Computed values

We ran LDA on the (101) diiron boride surface in I4/mcm (4.7-Å-thick slab) and found that its mean distance to the closest neighbouring atom is 2.024 Å, its distance between the top and bottom atomic planes of the slab is 3.537 Å and its shortest interatomic distance d_min is 1.964 Å.